Simulation summary

We ran r²SCAN on an O atom (bonded to 1 In, 1 Ga and 2 Zn; 3.80 Å from the defect) at interstitial H (charge -1; as a hydroxyl; nearest metals Zn at 2.4 Å, Ga at 2.5 Å, Ga at 2.7 Å, Zn at 2.9 Å and Zn at 2.9 Å) in amorphous form of InGaZnO4 (remark: not checked against measurements; a learned potential made the glass; it may ionize in a larger cell; metals trap two of the electrons, and in HSE06 such forms are almost never as stable as charge +1; without the cell's charged background, about 0.2 eV higher per unit of positive charge; with the core hole its sign may differ) and found that its initial-state contribution to the O 1s binding energy shift from the average over O atoms in the defect-free film is -0.06 eV and its initial-state contribution to the O 1s binding energy shift, referenced to the same atom with no defect present is 0.03 eV.